Calculations on an O atom (bonded to 2 In, 1 Ga and 1 Zn; 2.87 Å from the defect) at interstitial H (charge -1; as H on metal; nearest metals Zn at 1.8 Å, In at 1.9 Å, Zn at 2.7 Å, Ga at 2.7 Å and In at 2.8 Å) in amorphous InGaZnO4 of low density (5.24 g/cm³) with LAK on r²SCAN geometries (remark: such values missed their lab check; a learned potential made the glass; usually not the lowest form at this charge; includes a lasting rearrangement of the glass) yield a ¹⁷O quadrupolar coupling constant C_Q of 2.39 MHz.